Computed values

amorphous ternary oxide containing indium and gallium in a mole ratio of 1 to 5, O atom (bonded to 1 In and 2 Ga at 1.84 to 2.17 Å), defect-free, quenched sample 5
functional: HSE06 on r²SCAN geometries
remark: such values missed their lab check; a learned potential made the glass
oxygen-17 quadrupolar coupling C_Q: 4.82 MHz

amorphous InGaZnO4 of low density (4.75 g/cm³), O atom (neighbours Ga at 1.83 Å (which has 4 O), Ga at 1.93 Å (5 O), Ga at 1.99 Å (5 O); 2.71 Å from the defect) at an O vacancy (charge +2; the missing O was bonded to 1 In and 2 Ga; nearest metals In at 2.0 Å, Ga at 2.7 Å, Ga at 3.0 Å, Ga at 3.2 Å and Ga at 3.7 Å), 1 eV broadening, energy scale calibrated to ZnO's measured peak
functional: r²SCAN with half a core hole
remark: not checked against measurements; a learned potential made the glass; includes a lasting rearrangement of the glass
O K-edge absorption intensity at the top of peak 1 of 3 (as a cross section): 1.22 Mb
oxygen K-edge photoabsorption cross section at peak 2 of 3: 0.87 Mb
O K-edge NEXAFS cross section at the 3rd of 3 maxima: 0.86 Mb

dissociation of adsorbed BH3 to adsorbed BH2 and H on Mo(110) with 2.3 preadsorbed acetylacetonate ligands per nm², 1.75 nm² cell, acac: acetylacetonate
functional: r²SCAN+rVV10//rev-vdW-DF2
remark: the same calculation in rev-vdW-DF2 missed its lab check on clean surfaces' barriers; the layer has a lower arrangement that the search missed; the barrier may be too high, as the path starts above the reactants' lowest state
Ea from the adsorbed reactant: 0.36 eV

amorphous mixed oxide of indium, gallium and zinc in the atomic proportions 1:1:2, O atom (of those within 4 Å) whose 1s level changes most at an O vacancy (charge 0)
functional: HSE06 ΔSCF on r²SCAN geometries
remark: not checked against measurements; a learned potential made the glass; some sites may ionize in a larger cell; some sites aren't minima in HSE06; some sites include a lasting rearrangement of the glass
O 1s XPS binding-energy shift from the element's mean in the defect-free film (32-site average): -0.08 eV
O 1s binding energy minus its mean over O atoms in the defect-free film, lowest of 32 sites: -1.23 eV
O 1s core-level binding energy shift relative to the O average in the defect-free film (maximum over 32 sites): 0.81 eV
1-sigma scatter of the oxygen 1s core-electron binding energy shift (ΔCEBE) across 32 sites: 0.48 eV
relative O 1s binding energy (O mean in the defect-free film set to zero), mean across the 4 sites with 2 Ga + 1 Zn coordination: 0.21 eV
relative O 1s binding energy (O mean in the defect-free film set to zero), mean across the 3 sites with 1 Ga + 3 Zn coordination: 0.35 eV

transition state for diffusion of F into the stepped Ir(211) surface, the most weakly bound atom of an adsorbed layer of 5.5 F atoms/nm² (4 per cell), with the others left on the surface, between its most stable site on the surface and that up to 2.15 Å deep
functional: rev-vdW-DF2
remark: the saddle leads to a state with a displaced host atom
largest atomic displacement in the host lattice caused by all the cell's fluorine atoms together: 1.63 angstrom
energy cost of the host-lattice distortion caused by all F atoms in the cell together: 2.44 eV

amorphous ternary oxide containing gallium and zinc in a mole ratio of 1 to 2, Ga atom (neighbours O at 1.86, 1.88, 1.89, 2.01 and 2.04 Å; nearest metal Ga at 2.84 Å; 4.55 Å from the defect) at an O vacancy (charge +1; the missing O was bonded to 1 Ga and 2 Zn; nearest metals Ga at 1.6 Å, Zn at 1.9 Å, Zn at 2.1 Å, Ga at 2.9 Å and Zn at 3.4 Å)
functional: LAK on r²SCAN geometries
remark: not checked against measurements; a learned potential made the glass; the isotropic part lacks core polarization; this form is never the stable one in HSE06
⁶⁹Ga Fermi-contact hyperfine constant: 68.5 MHz
principal value of A(⁶⁹Ga) with the smallest magnitude: 64.3 MHz
intermediate-magnitude principal component of the gallium-69 hyperfine interaction: 64.4 MHz
largest-magnitude principal component of the gallium-69 hyperfine interaction: 76.8 MHz

ferroelectric o-phase (Pca21) ZrO2 (001) layer between two grounded Hf (0001) contacts, 8 cation planes thick, hcp Hf strained to fit the film, abrupt single-domain model, polarization counted from cubic fluorite
functional: PBEsol with a finer k-mesh on r²SCAN+rVV10 geometries
remark: the same calculation in HSE06 missed its lab check
electron injection barrier at the electrode from which the polarization points away: 0.58 eV
electron barrier Φe at the interface with positive bound polarization charge: 0.42 eV
p-type SBH (polarization away from the interface): 3.25 eV
φBp at the interface where P points from the film into the electrode: 3.40 eV

niobium [Im-3m, no. 229], F–vacancy complex, F next to 5 Nb, including the vacancy's formation, F taken from HF with release of H2
functional: RPBE on rescaled r²SCAN geometries
remark: not checked against measurements
solution energy without ZPE correction: 2.23 eV
solution energy E_sol with r²SCAN ZPE: 2.17 eV